With r2SCAN, we obtain for interstitial W in amorphous Si4O5N2 (charge state q = 0, lowest-energy site per supercell, averaged over supercells) (remark: a learned potential made the glass) a Bader partial charge of tungsten of 1.04 e and a net spin moment of 3 μB.
Calculations on a W atom (in F4W; bonded to 4 F, and to 2 N of the surface) of reacted WF6 (split into F4W (on N) and 2 × F (on Si)) on adsorbate-free β-Si3N4(10-10) (θ = 0.76 nm⁻²) with r²SCAN on r²SCAN+rVV10 geometries (remark: other products may be lower; less sure, as electrons probably drifted into a level that the hole pulls down) yield a final-state partial charge on W from Bader analysis, including the charge of the core hole of 2.79 e and an adsorbate's uptake of Bader electrons in response to core ionisation (overstates the charge transfer) of 0.93.
With r2SCAN, we obtain for N on the Se site next to Ta on the W site (N_Se–Ta_W) in 2H-Se2W in P63/mmc, no. 194 (polytype 2H, measured unit-cell dimensions, charge q = 0) an average Bader charge of 2 W atoms 2.4 Å from the defect center of 1.31 e, a Q_Se (Bader, single atom at r = 2.5 Å from the defect centre) of -0.58 e, an average Bader charge of 2 Se atoms 2.8 Å from the defect center of -0.62 e, an average Bader charge of 2 Se atoms 3.3 Å from the defect center of -0.63 e, an average Bader charge of 2 W atoms 3.5 Å from the defect center of 1.09 e and an average Bader charge of 2 Se atoms 3.5 Å from the defect center of -0.56 e.
Calculations on vacancy-mediated W diffusion in NbSi2 in P6222, no. 180 (Nb-site substitutional–vacancy pair, vacancy also on the Nb site) with r2SCAN yield a net atomic charge of W from Bader analysis, lowest-energy state of 0.17 e, a local magnetic moment on W in the most stable configuration of 0 μB, a ground-state relaxation volume of -8.7 Å³, a d_min(W-Si) in the lowest-energy configuration of 2.57 Å and a d_min(W-Nb) in the lowest-energy configuration of 3.22 Å.